Task: estimate the r²SCAN + one-dimensional multiphonon theory with HSE06 coupling result for N on O's site in HfO2 (space group Pca21) (on the O site with 4 Hf neighbours at a mean 2.18 Å, net spin 1 μB at charge 0 and 0 μB at charge -1, in a metastable form at charge 0) (remark: near or past the s-wave limit, so it only shows fast capture; depends on where the coupling is taken; such values missed their lab check badly, and real capture can be far faster).
Answer: direct MPE hole capture cross section at 300 K (initial charge -1) 1.1e-13 cm²

Task: estimate the r²SCAN + one-dimensional multiphonon theory with HSE06 coupling result for Zr_i in monoclinic zirconium oxide (M_tot = 0 μ_B at q = 0, M_tot = 1 μ_B at q = -1, metastable state at q = 0) (remark: one vibration describes it poorly; from an extrapolated curve; such values missed their lab check badly, and real capture can be far faster).
Answer: direct nonradiative multiphonon electron capture cross section at T = 300 K, initial charge state 0 5.9e-18 cm²